First-principles data

Crystal & Case & Theory & Remark & Result \\
\hline
clean Si(100)-p(2×2) with buckled dimers & Si atom (bonded to H and 3 C) of intact adsorbed SiHMe3, coverage 0.85 per nm² & r2SCAN ΔSCF on r2SCAN+rVV10 geometries & its lab check passed, but had no case like this; less sure, as electrons probably drifted into a level that the hole pulls down & binding energy E$_{b}$ of the silicon 2p3/2 level with respect to the vacuum level of the surface without adsorbates (calibrated to one measured line) 105.98 eV; Si 2p3/2 chemical shift referenced to the substrate's own Si 2p3/2 line 1.74 eV; final-state contribution to the Si 2p3/2 core-level shift relative to the substrate peak 1.06 eV \\
amorphous SiO2 with 4.1 OH per nm² & surface Si atom (bonded to 3 O, and to F of the adsorbate; 1.2 Å below the adsorbate-free surface's top heavy atom) beside reacted BF3 (split into BF2 (on O) and F (on Si)), coverage 0.69 per nm² & PBEsol ΔSCF on r2SCAN+rVV10 geometries & its lab check passed, but had no case like this; one small patch, and a learned potential made the glass; the surface is metastable, as it has a lower form; other products may be lower & binding energy E$_{b}$ of the silicon 2p3/2 level with respect to the vacuum level of the surface without adsorbates (calibrated to one measured line) 109.37 eV; Si 2p3/2 chemical shift referenced to the substrate's own Si 2p3/2 line 0.78 eV \\